When interstitial N at the metastable form of the coincidence interface of Al-terminated θ-CuAl2(001) with Ta-terminated WC-type TaN(0001) (one solute atom per 1.08 nm², with TaN strained 0.1% and -3.7% to fit a 3:15 surface-cell match at 15° rotation) is calculated with DFT-r2SCAN (remark: not checked against measurements; an idealized interface, with no sites tried inside the TaN; the clean interface may be only metastable; the host has moments that may be an artifact; the conductor would break within itself first; the fracture surfaces are metastable), the E_seg^FS, interstitial solute from bulk CuAl2 to the TaN fracture surface (negative = bound) is -1.34 eV.